First-principles data

formula & space group & case & functional & net spin on all the B atoms [electrons] & net spin on all the H atoms [electrons] & net spin on all the N atoms [electrons] \\
\hline
h-BN & P63/mmc & (H_i–N_B) defect complex, lattice parameters fixed at measured values, defect charge 0, total spin 1/2, approximate point group Cs & DD-PBE0 on HSE06 geometries & 0.14 & 0.01 & 0.85 \\